formula & symmetry & system & method & electron affinity [eV] & lab value \\
\hline
polar orthorhombic zirconium dioxide(100) & - & 7.9-Å-thick slab & DFT (PBEsol) & 3.7 & ZrO2 (phase not stated): electron affinity = 2.07 eV \\
germania(110) & C222_1 & 4.4-Å-thick slab & DFT (PBEsol) & 4.8 & - \\
SnGe2Te3(010) & Cm & 8.6-Å-thick slab & r2SCAN meta-GGA & 4.1 & - \\
rock-salt zinc(II) oxide(001) & - & 10.7-Å-thick slab & MS2 & 4.3 & ZnO (P63mc): electron affinity = 4.5 eV \\
Al4GeO8(001) & C2/m & 7.6-Å-thick slab & r2SCAN meta-GGA & 4.3 & - \\
In3AsSb2(100) & I-4m2 & 6.8-Å-thick slab & DFT (PBEsol) & 4.5 & - \\
SrCaSbI(110) & P4/mmm & 13.2-Å-thick slab & PBE+D4 & 3.2 & - \\
ZrSnS4 & P2/m & sheet, 2 layers & HSE06 hybrid DFT & 6.1 & - \\